DFT results

amorphous HfO2 with 6.7 OH per nm², F atom (bonded to C, and to Hf of the surface) of intact adsorbed CH2F2, coverage 0.84 per nm² / r2SCAN ΔSCF on r2SCAN+rVV10 geometries (remark: its lab check passed, but had no case like this; one small patch, and a learned potential made the glass) / binding energy Eb of the fluorine 1s level with respect to the vacuum level of the surface without adsorbates (calibrated to one measured line) 692.70 eV